First-principles data

| compound | space group | system | functional | remark | result |
|---|---|---|---|---|---|
| tetragonal Na3ReO4 | I-42m | - | r²SCAN | - | V/N 14.0 A^3/atom |
| monoclinic SrZrO3 | P21/m | - | PBEsol | - | calculated bandgap 3.78 eV |
| cubic Ba2ZrNbO6 | Fm-3m | - | r2SCAN+SOC | - | V/N 14.3 A^3/atom |
| orthorhombic Ba2P | Pnnm | - | PET-OMat-S (machine-learned potential) | - | V/N 46.2 A^3/atom |
| rhombohedral Ti2CuAl3 | R-3m | +0.75% (11-20) biaxial strain | HSE06 | without LO-TO splitting | highest Γ-point phonon frequency 518 1/cm |
| Ta2NbVN4 | P4mm | - | MACE-MPA-0 (machine-learned potential) | not the ground state | bulk modulus B_0 306 GPa |
| cubic CuAuSn | F-43m | - | r²SCAN | - | heat of formation -0.03 eV atom⁻¹ |
| tetragonal ScGaAlN3 | I4mm | at 5 gigapascals | PBEsol | - | V/N 9.6 A^3/atom |